Computed values

With r2SCAN meta-GGA, we obtain for Ti2VMo2 [#166] a formation energy of -0.07 eV/atom.
With MACE-MPA-0 (machine-learned potential), we obtain for Sc3Ag2Zn [P4/mmm] a formation energy of -0.32 eV/atom.